{"formula": "CH2-bridged OSG (SiCOH) with CH2 at 25% of the bridging sites (modeled as Si32C16O48H32)", "case": "reaction Si-C + HF → Si-F + H-C of one molecule with one Si-C bond, for one 1.85 Å Si–C bond selected for low transition-state energy, attacked Si coordinated by 2 O and 2 C, leaving C by 2 H and 2 Si, at 107°, 108° and 120° to the breaking bond", "xc": "PBE0-D3(BJ) on r2SCAN+rVV10 geometries", "remark": "not checked against measurements; the glass is a bond-switching model", "encounter complex energy relative to the infinitely separated molecule and glass [eV]": -0.46}